Calculated properties

r²SCAN+D3(BJ) gives BiSb3Te6 in Cm a mean bond length at the Sb site for 6-fold coordination of 3.084 Å and a mean bond length at the Bi site for 6-fold coordination of 3.137 Å.
HSE06 hybrid DFT predicts that LuSbO$_4$ in C2/c, monoclinic has a mean bond length at the Sb site for 6-fold coordination of 2.012 Å.